First-principles data

| compound | case | method | remark | result |
|---|---|---|---|---|
| pristine (100) surface of TiN | SiH2I2 adsorbed on a full inhibitor layer of aniline (bound by aniline → C6H6N* + ½ H2; 4.5 per nm²), 1.78 nm² surface unit cell, gas-phase pressure of 10 Pa | transition-state theory on r2SCAN+rVV10 | not checked against measurements; with estimated vibrations | log10(θ) at adsorption-desorption equilibrium for the intact molecule, 400 °C, reactions ignored -11.2 |
| amorphous SiO2 with 4.1 OH per nm² | tetrakis(dimethylamido)zirconium adsorbed on a full inhibitor layer of bis(dimethylamino)dimethylsilane (bound by SiMe2(NMe2)2 + H* → SiC4H12N* + C2H7N; 2.1 per nm²), less one molecule per cell,, 1.45 nm² cell, gas at 10 Pa | transition-state theory on HSE06-D3(BJ)//r2SCAN+rVV10 | not checked against measurements; one patch of a glass that a learned potential made; the reference layer relaxed to a lower form; the slab has a lower form; with estimated vibrations | log10(θ) at adsorption-desorption equilibrium for the intact molecule, 250 °C, reactions ignored -7.0 |
| bare W(110) | (cyclopentadienyl)tris(dimethylamido)hafnium adsorbed on a full inhibitor layer of trichloro(propyl)silane (bound by Si(nPr)Cl3 → SiC3H7* + 3 Cl*; 1.3 per nm²), 1.48 nm² cell, gas at 10 Pa | transition-state theory on r2SCAN+rVV10 | not checked against measurements; the inhibitors move aside, over an unknown barrier; with estimated vibrations | log10(θ) at adsorption-desorption equilibrium for the intact molecule, 250 °C, reactions ignored -9.4 |
| β-Si₃N₄(0001) surface terminated with 6.0 OH nm⁻² and 6.0 NH nm⁻² | dichlorobis(cyclopentadienyl)hafnium adsorbed, 1.50 nm² surface unit cell, gas-phase pressure of 10 Pa | transition-state theory on optB88-vdW//r2SCAN+rVV10 | not checked against measurements; the slab has a lower form | log10(θ) at adsorption-desorption equilibrium for the intact molecule, 250 °C, reactions ignored -6.2 |
| bare (0001) face of ruthenium | HfCl4 adsorbed on a full inhibitor layer of benzaldehyde (bound by benzaldehyde → C7H5O* + ½ H2; 2.5 per nm²), less one molecule per cell,, 1.57 nm² surface unit cell, gas-phase pressure of 10 Pa | transition-state theory on optB88-vdW//r2SCAN+rVV10 | not checked against measurements; with estimated vibrations | log10(θ) at adsorption-desorption equilibrium for the intact molecule, 250 °C, reactions ignored -0.3 |
| OH-covered Cu₂O(100) (5.6 bridging OH per nm²), a model for native Cu oxide | MoCl5 adsorbed on a full inhibitor layer of butylphosphonic acid (bound by BuPO3H2 + OH* → PC4H10O3* + H2O; 5.6 per nm²), 1.43 nm² surface unit cell, gas-phase pressure of 10 Pa | transition-state theory on optB88-vdW//r2SCAN+rVV10 | not checked against measurements; the adsorbed precursor is ionized, so this holds only at about one per cell; with estimated vibrations | log10(θ) at adsorption-desorption equilibrium for the intact molecule, 400 °C, reactions ignored -6.9 |
| OH-terminated amorphous TiO₂ (4.1 OH nm⁻²) | tetrakis(dimethylamido)hafnium adsorbed on a full inhibitor layer of trimethoxy(propyl)silane (bound by Si(nPr)(OMe)3 + H* → SiC5H13O2* + CH4O; 2.0 per nm²), 1.46 nm² surface unit cell, gas-phase pressure of 10 Pa | transition-state theory on optB88-vdW//r2SCAN+rVV10 | not checked against measurements; one patch of a glass that a learned potential made; with estimated vibrations | log10(θ) at adsorption-desorption equilibrium for the intact molecule, 250 °C, reactions ignored -4.3 |
| bare Mo(110) | butyl(dimethylamino)dimethylsilane adsorbed, 1.12 nm² cell, gas at 10 Pa | transition-state theory on rev-vdW-DF2//r2SCAN+rVV10 | this method missed its lab check on desorption; crowded by its periodic images | log10(θ) at adsorption-desorption equilibrium for the intact molecule, 250 °C, reactions ignored -2.5 |
| silicon (100) surface, 2×1 dimer reconstruction, with one hydrogen atom on each dimer atom | (benzene)(1,3-cyclohexadiene)ruthenium adsorbed, 1.18 nm² surface unit cell, gas-phase pressure of 10 Pa | transition-state theory on r2SCAN+rVV10 | not checked against measurements | log10(θ) at adsorption-desorption equilibrium for the intact molecule, 250 °C, reactions ignored -8.6 |
| hydroxylated monoclinic ZrO2(-111), with 4.5 bridging OH per nm² | butanal adsorbed, 1.33 nm² cell, gas at 10 Pa | transition-state theory on HSE06-D3(BJ)//r2SCAN+rVV10 | not checked against measurements; includes a rearrangement of the surface | log10(θ) at adsorption-desorption equilibrium for the intact molecule, 250 °C, reactions ignored -2.8 |
| bare Cu(111) | tricarbonyl(trimethylenemethane)ruthenium adsorbed on a full inhibitor layer of butanethiol (bound by BuSH → C4H9S* + ½ H2; 6.1 per nm²), 1.48 nm² cell, gas at 10 Pa | transition-state theory on r2SCAN+rVV10 | not checked against measurements; with estimated vibrations | log10(θ) at adsorption-desorption equilibrium for the intact molecule, 250 °C, reactions ignored -11.4 |
| amorphous Ta2O5 with 4.7 OH per nm² | H2O adsorbed on a full inhibitor layer of trimethoxy(propyl)silane (bound by Si(nPr)(OMe)3 + H* → SiC5H13O2* + CH4O; 1.6 per nm²), 1.27 nm² cell, gas at 10 Pa | transition-state theory on optB88-vdW//r2SCAN+rVV10 | r2SCAN+rVV10 missed its lab check on layers' densities and losses; one patch of a glass that a learned potential made; the slab has a lower form | log10(θ) at adsorption-desorption equilibrium for the intact molecule, 250 °C, reactions ignored -6.5 |
| amorphous Al₂O₃ with a surface F density of 7.2 nm⁻² | HfCl4 adsorbed, 1.11 nm² surface unit cell, gas-phase pressure of 10 Pa | transition-state theory on HSE06-D3(BJ)//r2SCAN+rVV10 | not checked against measurements; includes a rearrangement of the surface; one patch of a glass that a learned potential made; the slab has a lower form | log10(θ) at adsorption-desorption equilibrium for the intact molecule, 250 °C, reactions ignored 0.0 |
| OH-terminated amorphous HfO₂ (6.7 OH nm⁻²) | tetrakis(dimethylamido)hafnium adsorbed on a full inhibitor layer of butylphosphonic acid (bound by BuPO3H2 + OH* → PC4H10O3* + H2O; 3.3 per nm²), 1.19 nm² surface unit cell, gas-phase pressure of 10 Pa | transition-state theory on rev-vdW-DF2//r2SCAN+rVV10 | not checked against measurements; one patch of a glass that a learned potential made; with estimated vibrations | log10(θ) at adsorption-desorption equilibrium for the intact molecule, 250 °C, reactions ignored -9.4 |
| AlN(0001) (3 NH₂ + 1 NH₃ on every four surface Al atoms) with the surface product of N-H* + MoF₆ → N-MoF₅* + HF | H2 adsorbed, 1.00 nm² surface unit cell, gas-phase pressure of 10 Pa | transition-state theory on optB88-vdW//r2SCAN+rVV10 | not checked against measurements; the polar slab has an unscreened field; the precursor's own reaction is doubtful; the reference surface relaxed to a lower form | log10(θ) at adsorption-desorption equilibrium for the intact molecule, 250 °C, reactions ignored -7.7 |
| amorphous MoO₃ with an OH density of 4.1 nm⁻², as a model of native Mo oxide | MoCl5 adsorbed on a full inhibitor layer of butanethiol (bound by BuSH + OH* → C4H9S* + H2O; 4.1 per nm²), 1.46 nm² surface unit cell, gas-phase pressure of 10 Pa | transition-state theory on r2SCAN+rVV10 | not checked against measurements; one patch of a glass that a learned potential made; with estimated vibrations | log10(θ) at adsorption-desorption equilibrium for the intact molecule, 400 °C, reactions ignored -8.0 |
| bare C54-TiSi2(001) | MoO2Cl2 adsorbed on a full inhibitor layer of trimethoxy(propyl)silane (bound by Si(nPr)(OMe)3 → SiC5H13O2* + CH3O*; 1.3 per nm²), 1.57 nm² cell, gas at 10 Pa | transition-state theory on rev-vdW-DF2//r2SCAN+rVV10 | not checked against measurements; the slab has a lower form; with estimated vibrations | log10(θ) at adsorption-desorption equilibrium for the intact molecule, 400 °C, reactions ignored 0.0 |
| amorphous WO₃ with 4.1 OH/nm² (model of the native oxide on W) | MoO2Cl2 adsorbed on a full inhibitor layer of acetic acid (bound by AcOH + OH* → C2H3O2* + H2O; 3.4 per nm²), 1.46 nm² surface unit cell, gas-phase pressure of 10 Pa | transition-state theory on optB88-vdW//r2SCAN+rVV10 | not checked against measurements; one patch of a glass that a learned potential made; with estimated vibrations | log10(θ) at adsorption-desorption equilibrium for the intact molecule, 400 °C, reactions ignored -6.9 |
| bare Pt(111) | HfCl4 adsorbed, 1.07 nm² cell, gas at 10 Pa | transition-state theory on optB88-vdW//r2SCAN+rVV10 | not checked against measurements; its electronic state is in doubt | log10(θ) at adsorption-desorption equilibrium for the intact molecule, 250 °C, reactions ignored -0.1 |
| disordered RuO₂ adlayer on Ru(0001) with surface OH coverage of 3.8 per nm² (model of native RuOx on Ru) | TiCl4 adsorbed, 1.57 nm² surface unit cell, gas-phase pressure of 10 Pa | transition-state theory on optB88-vdW//r2SCAN+rVV10 | not checked against measurements; a structure isn't fully relaxed; its electronic state is in doubt; one patch of a glass that a learned potential made; the reference surface relaxed to a lower form | log10(θ) at adsorption-desorption equilibrium for the intact molecule, 250 °C, reactions ignored 0.0 |